DFT results

[DFT (PBEsol)] FeWSn2 (P2_1), (010) plane strained biaxially by +0.8%: total magnetic moment per atom = 0.52 μ_B/atom
[DFT (PBE)] Mn2PCl (R-3m), at a pressure of 3 GPa: maximum local spin moment = 3.575 μ_B
[PBEsol+D3(BJ)] InGa2Al3Sb6 (Cm) (remark: doubtful: it includes the strain energy of another functional's geometry): E_f = -0.03 eV atom⁻¹
[DFT (r2SCAN)] 4H-silicon (P6_3/mmc): bulk modulus K = 98 GPa; vs lab value: Si (cubic diamond, Fd-3m): bulk modulus = 98 GPa (298 K)
[hybrid DFT (HSE06)] CdS (cadmium sulphide) (P6_3mc), in the CdSe lattice: calculated bandgap energy = 1.94 eV; vs lab value: unstrained CdS (wurtzite, P63mc): band gap = 2.5 eV (bulk)
[DFT-LDA] MoSeTe (P-3m1), (0001) plane strained biaxially by -1.2%: energy relative to the unstrained structure = 4.266 meV per atom, mean in-plane normal stress in the tension-positive convention = -2.496 GPa
[DFT (PBEsol)] Al4PAs3 (Amm2): density = 3.388 g/cm3, mean nearest-neighbour distance = 2.417 angstrom, lattice parameter a = 3.982 angstrom, cell length b = 7.960 angstrom, cell parameter along the c axis = 11.25 angstrom, average Al-site bond length (4 nearest neighbors) = 2.437 angstrom
[SevenNet-0 (machine-learned potential)] Sr2TiNbO6 (I4/m), (001) plane strained biaxially by +3%: energy relative to the unstrained structure = 18.13 meV per atom, mean in-plane normal stress in the tension-positive convention = 7.084 GPa